{"formula": "orthorhombic B6Ti5", "sg": "#65", "case": "(010) slab", "xc": "DFT (PBEsol)", "surface energy [J/m²]": 2.3}
{"formula": "Ca5Ir3O12", "sg": "P-62m", "xc": "DFT (r2SCAN)", "remark": "the magnetic order is undecided", "largest atomic moment [μB]": 0.73, "magnetisation [T]": 0.08, "size of the spin polarisation at Fermi level [%]": 35, "lead of parallel spins over the best other order [meV per magnetic atom]": -9}
{"formula": "cubic Co2NTa4", "sg": "#227", "xc": "DFT (r2SCAN)", "calculated band gap [eV]": 0.0}
{"formula": "orthorhombic Al2CsLiZn12", "sg": "#38", "xc": "r2SCAN+rVV10", "density [g/cm³]": 5.69, "energy above competing phases [meV/atom]": 43, "states at Fermi level [per eV per atom]": 0.22}
{"formula": "monoclinic Bi8GdGe7SbTe19", "sg": "#8", "xc": "r2SCAN+rVV10", "formation energy [eV per atom]": -0.2}
{"formula": "monoclinic CrNb16Ni7O48", "sg": "#5", "xc": "r2SCAN+U", "volume [Å³ per atom]": 11}
{"formula": "cubic Ge2P6Sn5Zn3", "sg": "#217", "xc": "DFT (r2SCAN)", "mean surface energy of the equilibrium shape [J/m²]": 0.78, "flatness of the equilibrium shape": 1, "elongation of the equilibrium shape": 1, "sphericity of the equilibrium shape": 0.97, "formation energy of a 5 nm particle [eV per atom]": -0.032}
{"formula": "orthorhombic Ca3Cd2O5", "sg": "#71", "xc": "r2SCAN+rVV10", "energy above competing phases [meV/atom]": 0}
{"formula": "Zr2Nb2Mn3Fe3Si2", "sg": "P-6m2", "xc": "DFT (r2SCAN)", "bulk modulus [GPa]": 143}
{"formula": "tetragonal Be4N4Th", "sg": "#141", "xc": "hybrid DFT (HSE06)", "calculated band gap [eV]": 2.6}
{"formula": "rhombohedral BaF6Ni", "sg": "#166", "xc": "r2SCAN+U", "volume [Å³ per atom]": 13}
{"formula": "tetragonal As4BeGa2Si", "sg": "#82", "xc": "hybrid DFT (HSE06)", "calculated least direct gap [eV]": 1.82, "calculated band gap with spin-orbit coupling [eV]": 1.57, "density [g/cm³]": 4.76, "energy above competing phases [meV/atom]": 6}
{"formula": "h-MgO", "sg": "P63/mmc", "xc": "hybrid DFT (HSE06)", "magnetic moment [μB per atom]": 0.0}
{"formula": "Li4CaW3O12", "sg": "P2/c", "xc": "DFT (r2SCAN)", "magnetic moment [μB per atom]": 0.0}
{"formula": "monoclinic HfLa2O6Zn", "sg": "#14", "xc": "hybrid DFT (HSE06)", "magnetic moment [μB per atom]": 0.0}
{"formula": "rock-salt AgCl", "sg": "#225", "xc": "DFT (r2SCAN)", "calculated least direct gap [eV]": 3.56, "observed": "smallest direct gap 5.15 eV (single crystal, direct transition at zone centre)"}
{"formula": "tetragonal Al2S4Sn", "sg": "#96", "xc": "r2SCAN+rVV10, with faces that a learned potential relaxed and DFT didn't", "formation energy of a 5 nm particle, from slabs that a learned potential relaxed and DFT didn't [eV per atom]": -0.928}
{"formula": "triclinic O28Pa3Si3ThV5", "sg": "#1", "case": "(001) slab, on: anion", "xc": "DFT (r2SCAN)", "adsorption energy of H on an anion [eV]": -1.76}
{"formula": "cubic Hg4K7Te4Tl", "sg": "#215", "case": "V_Te×, Te-rich conditions", "xc": "r2SCAN+rVV10", "formation energy [eV]": 3.3}
{"formula": "monoclinic Nb2O5", "sg": "#12", "case": "compare: structure", "xc": "DFT (PBEsol)", "band gap in PBEsol [eV]": 2.65, "observed": "Nb2O5 (amorphous): band gap 3.4 eV"}
{"formula": "tetragonal Ca15O32Tc", "sg": "#139", "xc": "DFT (r2SCAN)", "volume [Å³ per atom]": 12}
{"formula": "monoclinic BiO7Sr4", "sg": "#4", "case": "(001) slab", "xc": "HSE06, as a correction to r2SCAN+rVV10", "remark": "about 0.9 eV more on a face of like energy", "ionisation energy by HSE06 [eV]": 4.85, "electron affinity by HSE06 [eV]": 2.44}
{"formula": "triclinic O4RbTi2", "sg": "#2", "xc": "DFT (r2SCAN)", "formation energy [eV per atom]": -3.0}
{"formula": "hexagonal C4Hf6In3", "sg": "#187", "case": "(0001) slab", "xc": "the study of adsorption in HSE06 (starting from r2SCAN's structures)", "adsorption energy of H by HSE06 [eV]": 0.33}